First-principles data

At the transition-state theory on RPBE with PBEsol's prefactor level, a single Ta adatom at an A step (with a square microfacet) of Rh(111) (remark: the same calculation in r2SCAN+rVV10 missed its lab check on barriers; the adatom is metastable, as it's lower once it enters or rearranges the surface; the prefactor is assumed, and may be tenfold off) shows a rate per path of descending the step by exchange (25 °C) of 2.7e+08 s⁻¹, a rate per path of descending the step by exchange (100 °C) of 1.7e+09 s⁻¹, a rate per path of descending the step by exchange (250 °C) of 1.3e+10 s⁻¹ and a rate per path of descending the step by exchange (400 °C) of 4.2e+10 s⁻¹.

According to ωB97M-V/SMD//B3LYP-D4, aqueous-phase Si–O bond scission in the SiO2 model cluster SiF3-OSi(OH)3 by H2O with the assistance of F⁻ (3 further explicit waters, etchant at 1 mol/L, associative path) (remark: this method missed its lab check; in ωB97M-V/SMD it lies below a neighboring minimum, so is no barrier from that side) has a Gibbs energy of the fourth transition state relative to the separated reactants (Si-O breaks, 25 °C) of 7.8 kJ/mol.

At the hybrid DFT (HSE06) level, zirconium-site beryllium (Be_Zr) in t-zirconia (remark: the host's gap may be too narrow) shows a transition level above valence band (+3/+2) of 1.44 eV, a transition level below conduction band (+3/+2) of 4.27 eV, a transition level above valence band (+2/-2) of 1.73 eV and a transition level below conduction band (+2/-2) of 3.98 eV.

At the DFT (r2SCAN) level, a pair made of hafnium-site lanthanum and hafnium-site tantalum (La_Hf–Ta_Hf) in monoclinic hafnium oxide (in its lowest form at each charge) (remark: not checked against measurements) shows a relaxation volume (charge 0) of 10.3 Å³, a slope of the formation energy with tensile biaxial strain in the (001) plane (charge 0) of -195 meV/% and a slope of the formation energy with tensile strain under uniaxial stress along [100] (charge 0) of -65 meV/%.

At the PBEsol ΔSCF on r²SCAN geometries level, a pair made of a substitutional aluminum atom and a substitutional bismuth atom (Al_Ge–Bi_Ge) in diamond-cubic germanium (space group Fd-3m) (at the measured lattice, charge 0, atom: Al with 3 Ge at 2.42 Å and 1 Bi at 2.68 Å, part of the defect) (remark: such values missed their lab check, which had only other elements; one k-point can split like atoms by about 0.3 eV) shows a core-level Al 2p binding-energy shift (relative to Al on Ge's site at charge -1) of 0.42 eV.

At the r²SCAN-D4/SMD//B3LYP-D4 level, the aqueous cleavage of the Sn-O bond of Sn(CH3)(OH)2-OSn(OH)2CH3 (a cluster model of a tin-oxo resist) by water (3 further explicit waters, in pure water, hydrolysis) (remark: this method missed its lab check; the metal has fewer neighbors than in many solids, so may react far more easily than its film; the metal may hold too few waters; ωB97M-V's barriers on metals are below measured ones; forms with a further bridge, which can be much lower, were left out) shows a Gibbs energy barrier at 25 °C (largest rise from the reactants or any minimum reached first) of 17.3 kJ/mol and a log10 of the Eyring rate per bond in s⁻¹ (25 °C, in pure water) of 9.8.

At the r²SCAN on HSE06 geometries level, a pair made of oxygen-site fluorine and aluminum-site magnesium (F_O–Mg_Al) in α-alumina (space group R-3c) (charge +1, spin 1/2, about C1 symmetry, nucleus: O with 4 Al at 1.86 to 2.01 Å, 2.62 Å from the atom with the most spin) (remark: HSE06, which gave the structure, may spread the hole too far) shows a quadrupole coupling eQVzz/h of ¹⁷O of 2.10 MHz and a net spin on the atom (in its Voronoi cell) of 0.038 electrons.

According to r²SCAN+rVV10, a Si dangling bond (backed by three O) near the interface of SiO2 on Si0.75Ge0.25(001) strained to Si (3.6 Å into the amorphous SiO2 from interface 2, total charge 0, reaction: Si• + H2S → Si-SH + H) (remark: one path at one site in one model; not checked against measurements) has an energy of the initial state relative to the neutral dangling bond alone and H2S in the gas of -0.44 eV, an energy of the transition state relative to the neutral dangling bond alone and H2S in the gas of -0.29 eV and an energy of the final state relative to the neutral dangling bond alone and H2S in the gas of -0.37 eV.

According to RPBE//rev-vdW-DF2, the step OH* → H* + O* on the Si-terminated Mo3Si(110) surface with a Si precoverage of 17.7 nm⁻² (1.35 nm² cell) (remark: the surface itself rearranges; the layer rearranges into a lower form than its reference; the search may have missed a lower arrangement of the layer; the barrier may be too low, as DFT didn't follow the whole path) has a reverse activation barrier from the separately adsorbed products of 1.51 eV.

At the harmonic transition-state theory on optB88-vdW//rev-vdW-DF2 level, SiH3N(CH3)2* → SiH2N(CH3)2* + H* over Si-terminated tetragonal WSi2(112) in the presence of 4.8 CH3 per nm² (1.24 nm² cell) (remark: the same calculation in rev-vdW-DF2 missed its lab check on clean surfaces' barriers; the surface itself rearranges; may be too fast, as any rise to the separated fragments isn't counted) shows a log10 of the forward rate constant in s⁻¹ (200 °C) of -4.3, a log10 of the forward rate constant in s⁻¹ (300 °C) of -1.7, a log10 of the forward rate constant in s⁻¹ (400 °C) of 0.1 and a log10 of the reaction probability per collision from the gas (300 °C, if the layer doesn't block it) of -14.8.

At the DFT (r2SCAN) level, a Zn atom (bonded to 4 O; 2.97 Å from the defect) at an O vacancy (charge +2; the missing O was bonded to 2 In and 2 Zn; nearest metals In at 2.4 Å, In at 2.7 Å, Zn at 2.7 Å, Zn at 2.7 Å and Zn at 2.7 Å) in amorphous In-Zn-O with In:Zn = 1:1 (remark: not checked against measurements; a learned potential made the glass; without the cell's charged background, about 0.2 eV higher per unit of positive charge; with the core hole its sign may differ) shows an initial-state Zn 1s binding-energy shift (relative to its element's mean in the defect-free film) of -0.15 eV and an initial-state Zn 1s binding-energy shift (relative to the same atom without the defect) of 0.27 eV.

According to PBEsol on r²SCAN geometries, rhodium impurity atoms dissolved in hexagonal titanium diboride (space group P6/mmm) (rich limits set by the pure elements or spontaneous vacancies, ignoring other compounds) (remark: the same calculation in r2SCAN missed its lab check; may not be converged with the cell's size; this route is in doubt) has an equilibrium activation energy of diffusion by Ti vacancies, from its most stable site (Ti-rich) of 10.78 eV and an equilibrium activation energy of diffusion by Ti vacancies, from its most stable site (B-rich) of 7.15 eV.

According to transition-state theory on RPBE//r²SCAN+rVV10, the etch step (*O)2SiF2 + HF(g) + NH3(g) → (*O)SiF3 + *OH + NH3(g) (HF breaking the Si-O back bond, with NH3 as the proton's relay; once the site has reacted with 1 HF) on amorphous SiO2 with 4.1 OH per nm² (at a site where one Si atom starts bonded to F at 1.57, F at 1.57, O at 1.61, O at 1.61 Å, 1.45 nm² cell) (remark: r2SCAN+rVV10 missed its lab check on barriers; one patch of a glass that a learned potential made; one site of one small amorphous model; the surface is metastable, as it has a lower form) has a log10 of the rate constant of crossing the barrier in s⁻¹ (from the adsorbed state, 25 °C) of -2.5, a log10 of the rate constant of crossing the barrier in s⁻¹ (from the adsorbed state, 250 °C) of 4.1 and a log10 of the rate constant of crossing the barrier in s⁻¹ (from the adsorbed state, 600 °C) of 7.7.

According to DFT (r2SCAN), an O atom (bonded to 3 Ga; 2.98 Å from the defect) at an O vacancy holding two H (charge +2; as one H on metal and a hydroxyl; the missing O was bonded to 1 In and 2 Ga; nearest metals Ga at 1.8 Å, Ga at 1.9 Å, In at 2.5 Å, Ga at 3.2 Å and Ga at 3.6 Å) in amorphous In-Ga-O with In:Ga = 1:5 (remark: not checked against measurements; a learned potential made the glass; without the cell's charged background, about 0.2 eV higher per unit of positive charge; with the core hole its sign may differ) has an initial-state O 1s binding-energy shift (relative to its element's mean in the defect-free film) of -0.15 eV and an initial-state O 1s binding-energy shift (relative to the same atom without the defect) of 0.30 eV.

According to one-shot HSE06 on r²SCAN+rVV10 orbitals and geometries, a 12-cation-layer (11-20) free-standing slab of La2O3 in the hexagonal P-3m1 phase (indexed on a 3.9 × 3.9 × 6.1 Å cell, bare) (remark: not checked against measurements; the k-mesh can miss a band edge) has an ionisation energy (mean of both faces) of 4.80 eV, an electron affinity (mean of both faces) of 0.85 eV and a calculated band gap (counting any surface states) of 4.0 eV.

At the HSE06 on r²SCAN geometries level, an In atom (bonded to 5 O; 2.95 Å from the defect) at interstitial H (charge +1; as a hydroxyl; nearest metals Ga at 2.2 Å, Ga at 2.5 Å, In at 2.7 Å, In at 2.8 Å and Ga at 2.8 Å) in amorphous In-Ga oxide (In:Ga = 2:1) (remark: such values missed their lab check, which had only other elements; a learned potential made the glass) shows a quadrupole coupling C_Q of ¹¹⁵In of -139 MHz.

At the r²SCAN+rVV10 level, a surface F atom (bonded to Zn, and to Ga of the adsorbate; 0.3 Å below the adsorbate-free surface's top heavy atom) beside reacted GaMe3 (split into C2H6Ga (on F and O) and CH3 (on Zn)) on wurtzite ZnO(10-10) bearing 11.9 F per nm² after fluorination (coverage 0.75 per nm²) (remark: the surface is metastable, as it has a lower form; other products may be lower) shows a bond length F-Zn of 1.91 Å and a bond length F-Ga (to the adsorbate) of 1.95 Å.

According to r²SCAN ΔSCF on r²SCAN+rVV10 geometries, a Cl atom (bonded to Hf; one of 4 alike) of intact adsorbed HfCl4 on β-Si3N4(0001) with 6.0 Si-H and 6.0 NH per nm² (coverage 0.67 per nm²) (remark: not checked against measurements) has a core-level Cl 2p3/2 binding-energy shift (relative to Cl bonded to Hf in gaseous HfCl4) of -1.75 eV, an initial-state part of the Cl 2p3/2 shift (relative to Cl bonded to Hf in gaseous HfCl4) of -0.65 eV and a final-state (screening) part of the Cl 2p3/2 shift (relative to Cl bonded to Hf in gaseous HfCl4) of -1.10 eV.

At the ωB97M-V/C-PCM//B3LYP-D4 level, the aqueous cleavage of the Si-O bond of SiF-O at a bridgehead of the cage Si(OSiH2O)3SiH (a cluster model of SiO2) by HF (3 further explicit waters, etchant at 1 mol/L, associative path) (remark: this method missed its lab check; in ωB97M-V/SMD it lies below a neighboring minimum, so is no barrier from that side) shows a Gibbs energy of the second transition state relative to the separated reactants (H transfer, 25 °C) of 44.3 kJ/mol.

At the r²SCAN+rVV10//rev-vdW-DF2 level, N2H4(ads) → NH2NH(ads) + H(ads) on Mo(321) at a F precoverage of 10.8 nm⁻² (1.11 nm² cell) (remark: the same calculation in rev-vdW-DF2 missed its lab check on clean surfaces' barriers; the layer rearranges into a higher form than its reference, and a lower one may exist) shows an activation barrier from the adsorbed reactant of 0.85 eV.

At the DFT (r2SCAN) level, an O atom (bonded to 2 In, 1 Ga and 1 Zn; 2.74 Å from the defect) at an O vacancy (charge +2; the missing O was bonded to 1 In and 1 Ga; nearest metals In at 2.3 Å, Zn at 2.9 Å, Ga at 3.1 Å, In at 3.2 Å and In at 3.3 Å) in amorphous InGaZnO4 (cooled at 3 K/ps) (remark: not checked against measurements; a learned potential made the glass; includes a lasting rearrangement of the glass; without the cell's charged background, about 0.2 eV higher per unit of positive charge; with the core hole its sign may differ) shows an initial-state O 1s binding-energy shift (relative to its element's mean in the defect-free film) of 0.80 eV and an initial-state O 1s binding-energy shift (relative to the same atom without the defect) of 0.60 eV.

At the RPBE on rescaled r²SCAN geometries level, an unsupported Ø 0.86 nm nanowire with [001] axial orientation, made of orthorhombic iridium monosilicide (space group Pnma) (26 atoms per repeat, as Ir13Si13, 300 K, current along the wire) (remark: not checked against measurements) shows a ballistic conductance (Fermi level shifted by -0.2 eV) of 2.06 G₀, a ballistic conductance (Fermi level shifted by -0.1 eV) of 2.48 G₀, a ballistic conductance (Fermi level shifted by +0.1 eV) of 2.32 G₀ and a ballistic conductance (Fermi level shifted by +0.2 eV) of 2.33 G₀.

According to DFT (r2SCAN), an O atom (bonded to 1 In and 2 Ga; 2.94 Å from the defect) at an O vacancy holding two H (charge 0; as two H on metals; the missing O was bonded to 2 In and 1 Ga; nearest metals Ga at 1.7 Å, In at 2.2 Å, In at 2.2 Å, In at 3.6 Å and Ga at 3.7 Å) in amorphous In-Ga-O with In:Ga = 1:1 (remark: not checked against measurements; a learned potential made the glass; with the core hole its sign may differ) has an initial-state O 1s binding-energy shift (relative to its element's mean in the defect-free film) of 0.41 eV and an initial-state O 1s binding-energy shift (relative to the same atom without the defect) of 0.06 eV.

According to HISS, an As vacancy near the interface of pseudomorphic In0.5Ga0.5P on GaAs(001) (7.7 Å into the GaAs from interface 1, at a site bonded to 4 Ga) (remark: one site in one model; the defect moves or rebonds away from this site; not converged with the cell's size; the same calculation in HSE06 missed its lab check) has an effective correlation energy U (charge -1) of 0.31 eV and an effective correlation energy U (charge -2) of -0.44 eV.